Calculated properties

compound, theory, remark, result
RuAl(110)/HfO2(100) (polar orthorhombic hafnia structure) stack, r²SCAN+rVV10, -, interfacial distance 1.61 Å
K(110)/SiC(110) (zinc blende structure) stack, r²SCAN+rVV10, this method failed its lab check, interfacial cleavage energy 1.03 J/m^2; Wad (capped at 2γ_metal) 0.26 J/m^2; angle of contact 0 °